DFT results

Q: What does B2GP-PLYP-D3(BJ)//ωB97X-D3(BJ) give for SnF<sub>3</sub>⁺ formation from gas-phase SnF<sub>3</sub>Br (e⁻ + SnF<sub>3</sub>Br → SnF<sub>3</sub>⁺ + Br + 2e⁻) (remark: not checked against measurements)?
A: The thermodynamic threshold energy at 0 K is 13.20 eV.

Task: estimate the CCSD(T)//ωB97X-D3(BJ) result for the gas-phase DEA reaction BiF<sub>5</sub> + e⁻ → BiF<sub>4</sub> + F⁻ (remark: not checked against measurements).
Answer: thermodynamic threshold energy at 0 K -0.38 eV

Task: estimate the r2SCAN-D4//ωB97X-D3(BJ) result for the OH⁺ + GaCl(OH) + 2e⁻ fragmentation channel of gas-phase GaCl(OH)<sub>2</sub> under electron impact (remark: not checked against measurements).
Answer: thermodynamic threshold energy at 0 K 17.11 eV

Task: estimate the CCSD(T)//ωB97X-D3(BJ) result for the electron-induced dipolar dissociation of gaseous CH<sub>2</sub>FI into F⁻ and CH<sub>2</sub>I⁺ (remark: not checked against measurements).
Answer: thermodynamic threshold energy at 0 K 9.47 eV

Task: estimate the ωB97M-V//ωB97X-D3(BJ) result for the dissociative attachment process e + YCl<sub>2</sub>I → I + YCl<sub>2</sub>⁻ in the gas phase (remark: not checked against measurements).
Answer: thermodynamic threshold energy at 0 K 2.22 eV

Q: What does CCSD(T)//ωB97X-D3(BJ) give for dissociative electron ionisation of an isolated CF<sub>3</sub>CO molecule giving neutral CF<sub>3</sub>C, O⁺ and 2 outgoing electrons (parent molecule: trifluoroacetyl radical) (remark: not checked against measurements)?
A: The thermodynamic threshold energy at 0 K is 21.47 eV.

Q: What does r2SCAN-D4//ωB97X-D3(BJ) give for the gas-phase DEA reaction GeHI<sub>2</sub> + e⁻ → GeHI + I⁻ (remark: not checked against measurements)?
A: The thermodynamic threshold energy at 0 K is -1.36 eV.

Q: What does r2SCAN-D4//ωB97X-D3(BJ) give for the gas-phase dissociative ionization e⁻ + MoPhCl5 → MoCl5⁺ + Ph + 2 e⁻ (remark: not checked against measurements)?
A: The thermodynamic threshold energy at 0 K is 9.70 eV.